gaseous POF2, name: difluorooxophosphorus by binary-encounter-Bethe (BEB) theory on G0W0 levels//ωB97X-D3(BJ) (remark: not checked against measurements) => Maxwellian electron-impact ionization rate coefficient at T_e = 2 eV 3.5e-17 m³/s, Maxwellian electron-impact ionization rate coefficient at T_e = 3 eV 4.4e-16 m³/s, Maxwellian electron-impact ionization rate coefficient at T_e = 5 eV 4.1e-15 m³/s, Maxwellian electron-impact ionization rate coefficient at T_e = 10 eV 2.9e-14 m³/s
gaseous MoF4(OH), name: tetrafluoro(hydroxo)molybdenum by binary-encounter-Bethe (BEB) theory on G0W0 levels//ωB97X-D3(BJ) (remark: not checked against measurements) => Maxwellian electron-impact ionization rate coefficient at T_e = 2 eV 5.8e-17 m³/s, Maxwellian electron-impact ionization rate coefficient at T_e = 3 eV 7e-16 m³/s, Maxwellian electron-impact ionization rate coefficient at T_e = 5 eV 6.8e-15 m³/s, Maxwellian electron-impact ionization rate coefficient at T_e = 10 eV 4.9e-14 m³/s
gaseous GeMe3(vinyl), name: trimethyl(vinyl)germane by binary-encounter-Bethe (BEB) theory on G0W0 levels//ωB97X-D3(BJ) (remark: not checked against measurements) => Maxwellian electron-impact ionization rate coefficient at T_e = 2 eV 4.5e-16 m³/s, Maxwellian electron-impact ionization rate coefficient at T_e = 3 eV 3.9e-15 m³/s, Maxwellian electron-impact ionization rate coefficient at T_e = 5 eV 2.6e-14 m³/s, Maxwellian electron-impact ionization rate coefficient at T_e = 10 eV 1.3e-13 m³/s
gaseous Si(NH2)(NMe2)2, name: amidobis(dimethylamido)silicon by binary-encounter-Bethe (BEB) theory on G0W0 levels//ωB97X-D3(BJ) (remark: not checked against measurements) => Maxwellian electron-impact ionization rate coefficient at T_e = 2 eV 1.3e-15 m³/s, Maxwellian electron-impact ionization rate coefficient at T_e = 3 eV 7.3e-15 m³/s, Maxwellian electron-impact ionization rate coefficient at T_e = 5 eV 3.8e-14 m³/s, Maxwellian electron-impact ionization rate coefficient at T_e = 10 eV 1.8e-13 m³/s
gaseous PHCl, name: chlorohydridophosphorus by binary-encounter-Bethe (BEB) theory on G0W0 levels//ωB97X-D3(BJ) (remark: not checked against measurements) => Maxwellian electron-impact ionization rate coefficient at T_e = 2 eV 2.4e-16 m³/s, Maxwellian electron-impact ionization rate coefficient at T_e = 3 eV 1.9e-15 m³/s, Maxwellian electron-impact ionization rate coefficient at T_e = 5 eV 1.2e-14 m³/s, Maxwellian electron-impact ionization rate coefficient at T_e = 10 eV 5.9e-14 m³/s
gaseous WF5(NHMe), name: pentafluoro(methylamido)tungsten by binary-encounter-Bethe (BEB) theory on G0W0 levels//ωB97X-D3(BJ) (remark: not checked against measurements) => Maxwellian electron-impact ionization rate coefficient at T_e = 2 eV 8.3e-17 m³/s, Maxwellian electron-impact ionization rate coefficient at T_e = 3 eV 1e-15 m³/s, Maxwellian electron-impact ionization rate coefficient at T_e = 5 eV 9.9e-15 m³/s, Maxwellian electron-impact ionization rate coefficient at T_e = 10 eV 7.1e-14 m³/s
gaseous TaO(OMe), name: methoxooxotantalum by binary-encounter-Bethe (BEB) theory on G0W0 levels//ωB97X-D3(BJ) (remark: not checked against measurements; spin-contaminated) => Maxwellian electron-impact ionization rate coefficient at T_e = 2 eV 9.5e-16 m³/s, Maxwellian electron-impact ionization rate coefficient at T_e = 3 eV 4.9e-15 m³/s, Maxwellian electron-impact ionization rate coefficient at T_e = 5 eV 2.3e-14 m³/s, Maxwellian electron-impact ionization rate coefficient at T_e = 10 eV 9.5e-14 m³/s
gaseous MoO(NMe2)2, name: bis(dimethylamido)oxomolybdenum by binary-encounter-Bethe (BEB) theory on G0W0 levels//ωB97X-D3(BJ) (remark: not checked against measurements) => Maxwellian electron-impact ionization rate coefficient at T_e = 2 eV 1.7e-15 m³/s, Maxwellian electron-impact ionization rate coefficient at T_e = 3 eV 8.8e-15 m³/s, Maxwellian electron-impact ionization rate coefficient at T_e = 5 eV 4.2e-14 m³/s, Maxwellian electron-impact ionization rate coefficient at T_e = 10 eV 1.9e-13 m³/s